Calculated properties

Formula	Case	Theory	Remark	Energy of adsorption before reaction, with negative values for bound states [eV]	Reaction energy with both reactants and products at infinite separation [eV]	ΔE_rxn from the separated reactants to the separated products, at the most favourable site found [eV]	pre-desorption reaction energy, from separated reactants to adsorbed products [eV]	Desorption energy E_des (gaseous product) [eV]
low-cristobalite SiO₂(101) with 4.9 single silanol groups per square nanometre	reaction OH* + MeSO3H → O3SMe* + H2O (surface group's replacement), 1.63 nm² surface cell	r2SCAN+rVV10	not checked against measurements	-1.03	-0.27	-0.33	-0.83	0.55